Simulation summary

r²SCAN+D3(BJ) run on Pt₂TiS₂Se₄ (Cm) finished: theoretical E_gap = 0.54 eV
B3PW91 run on CaN₆ (Fddd), -3.6% biaxial strain in the (100) plane, other dimensions held finished: theoretical E_gap = 5.04 eV
HSE06 run on Pb₂SrBaSe₄ (P2/m) finished: theoretical E_gap = 2.14 eV
r²SCAN run on Al₃Sc₅C (P6₃/mcm) finished: theoretical E_gap = 0.00 eV